Calculated properties

N12 run on La5GaSe4 (I4/m) finished: density of states within about 0.4 eV of the Fermi level = 0.667 states/eV per atom